First-principles data

| Crystal | Case | Method | Remark | Activation energy (E$_a$) relative to the adsorbed reactant state [eV] |
|---|---|---|---|---|
| O loss from WOCl$_4$* to form WCl$_4$* and O* on the Si-terminated (112) facet of tetragonal-phase WSi$_2$ already carrying 14.5 Si adatoms per nm² | 1.24 nm² cell | RPBE//rev-vdW-DF2 | the surface itself rearranges; the layer rearranges into a lower form than its reference; the barrier may be too high, as the path starts above the reactants' lowest state; the saddle has no imaginary mode on a rigid slab; the search may have missed a lower arrangement of the layer; further bonds break past the saddle | 0.52 |